First-principles data

Formula  Symmetry  Theory  Remark  Bulk-to-shear modulus ratio  P-wave velocity VP [km/s]  Shear sound velocity [km/s]  Debye velocity [km/s]  T_Debye [K]  κL,min [W/mK]
Mg3Pt2In  Fd-3m  r2SCAN meta-GGA  metallic, and in good metals electrons carry most of the heat  2.83  4.04  1.98  2.22  248  0.63